formula, symmetry, functional, result
cadmium sulfide (CdS), "R3m, rhombohedral", PBEsol, lowest optical phonon at the zone centre (negative if imaginary) 25.78 cm⁻¹
Ti₂GaP, "Cmcm, orthorhombic", PBEsol, density of states within about 0.2 eV of the Fermi level 0.542 states/eV per atom; shear modulus (Hill average) 61.88 GPa; Young's modulus (Hill average) 160.7 GPa; Poisson's ratio (Hill average) 0.298; longitudinal speed of sound in a polycrystal 6.404 km/s; transverse speed of sound in a polycrystal 3.434 km/s